Crystal & System & Method & Remark & A$_{iso}$(⁶⁹Ga) [MHz] & ⁶⁹Ga principal HFCC (smallest in magnitude) [MHz] & ⁶⁹Ga hyperfine tensor eigenvalue of second-largest magnitude [MHz] & Largest-magnitude principal value of the ⁶⁹Ga hyperfine tensor [MHz] \\
\hline
reduced-density amorphous InGaZnO$_{4}$ (ρ = 5.53 g cm⁻³) & Ga atom (neighbours O at 1.87, 1.92, 1.96 and 2.01 Å; nearest metal Zn at 2.76 Å; 2.02 Å from the defect) with the most spin in its sphere at an O vacancy with one H 2.6 Å away (charge 0; as H on metal; the missing O was bonded to 1 Ga and 3 Zn; the metals nearest to the vacant site are Ga at 2.0 Å, Zn at 2.3 Å, Zn at 2.6 Å, Zn at 2.8 Å and Zn at 3.3 Å) & LAK on r2SCAN geometries & not checked against measurements; a learned potential made the glass; the structure isn't a minimum in HSE06; it may ionize in a larger cell; the isotropic part lacks core polarization; this form is never the stable one in HSE06 & 1439 & 1396 & 1399 & 1523 \\
amorphous Ga2O3 & Ga atom (neighbours O at 1.83, 1.83, 1.86 and 1.88 Å; nearest metal Ga at 2.82 Å; 4.97 Å from the defect) at an O vacancy holding one H (charge 0; as H on metal; the missing O was bonded to 3 Ga; nearest metals Ga at 1.9 Å, Ga at 2.1 Å, Ga at 2.3 Å, Ga at 3.1 Å and Ga at 3.1 Å) & r2SCAN meta-GGA & not checked against measurements; a learned potential made the glass; this method's Ga and In couplings were 30 to 70% too small in two measured radicals; the isotropic part lacks core polarization; this form is never the stable one in HSE06 & 116 & 112 & 113 & 123 \\